First-principles data

zinc-blende GaAs (F-43m), N on As's site next to a vacancy of Ga, charge -1, spin 1, about Cs symmetry, nucleus: As with 3 Ga at 2.44 to 2.47 Å, 3.61 Å from the atom with the most spin by r2SCAN on HSE06 geometries => ⁷⁵As nuclear quadrupole coupling constant 39.2 MHz, Voronoi spin population of the atom 0.240 electrons